Calculated properties

Calculations on monoclinic ordered In₀.₄Ga₀.₄Al₀.₂As (No. 8) (+0.5% strain applied along the [001] axis) with MACE-MPA-0 (machine-learned potential) yield an atomic volume of 25.9 A^3/atom. With PBE, we obtain for Mg14AlBi (P-6m2) an enthalpy of formation of -0.01 eV per atom. With SevenNet-0 (machine-learned potential), we obtain for cubic Na₂VNbO₆ (No. 225) an isotropic shear modulus μ (Hill approximation) of 81.30 GPa, a Young's modulus (Voigt–Reuss–Hill average) of 210.6 GPa, a stiffness matrix element C11 of 326.4 GPa, a stiffness matrix element C12 of 93.56 GPa, a stiffness matrix element C44 of 63.72 GPa and a Poisson's ratio from the Hill-averaged bulk and shear moduli of 0.295. With PW91, we obtain for tetragonal Sr₂TiSnO₆ (No. 83) (remark: doubtful: it includes the strain energy of another functional's geometry) an enthalpy of formation of -2.75 eV per atom. Calculations on tetragonal Fe₅Co₄Pd (No. 123) (under biaxial strain of +2% in the (001) plane) with EAM (force field) (remark: doubtful: it relaxed to a cell whose proportions differ from the given one's by over 8%) yield an E_strain of 3.439 meV atom⁻¹ and a direction-averaged in-plane stress σip (positive for tension) of 2.501 GPa. Calculations on orthorhombic AuSe₂NbO₇ (No. 63) (using the AgSe₂NbO₇ cell parameters) with B3LYP yield a computed Eg of 2.23 eV. Calculations on HfTi3Si8 (Amm2) with WC yield a D(E) averaged from about 0.4 eV below to about 0.4 eV above EF of 0.292 states/eV per atom. Calculations on cubic YLi₃ (No. 225) with SevenNet-0 (machine-learned potential) yield a bulk modulus B0 of 23 GPa. Calculations on triclinic FeZnTi₂O₆ (No. 1) with PBE+U yield a highest spin magnetic moment among all atomic sites of 3.730 μB. With SCAN, we obtain for 4H-GeC (P63mc) (+1% biaxial strain in the (0001) plane) an electron band mass of 0.34 mₑ. Calculations on rhombohedral TiGe (No. 166) with PBEsol yield an enthalpy of formation of -0.37 eV per atom. Calculations on monoclinic Ti₃O₅ (No. 12) (under biaxial strain of +1% in the (100) plane) with GFN1-xTB (tight binding) yield a D(E) averaged from about 0.4 eV below to about 0.4 eV above EF of 0.883 states/eV per atom, an E_strain of 1.797 meV atom⁻¹ and a direction-averaged in-plane stress σip (positive for tension) of 2.086 GPa. Calculations on BaSrIrO4 (I4mm) with LAK (remark: doubtful) yield a magnetic moment of 0.15 μB/atom. Calculations on NaSr2OsS6 (Fm-3m) with PBEsol yield an enthalpy of formation of -0.78 eV per atom. With mBJ, we obtain for Ge5SnN8 (R-3m) (remark: doubtful) a harmonic average of the effective mass of holes over crystal directions of 0.953 mₑ. With r²SCAN, we obtain for orthorhombic PbNi₂O₃ (No. 65) (under 6 GPa) an atomic volume of 12.7 A^3/atom.